Computed values

formula & symmetry & theory & remark & energy of mixing from GaB4P4Sb and GaB4As4Sb in the I-4 structure [meV/atom] \\
\hline
GaB4AsP3Sb & P1 & DFT (LDA) & doubtful: it includes the strain energy of another functional's geometry & 1.700 \\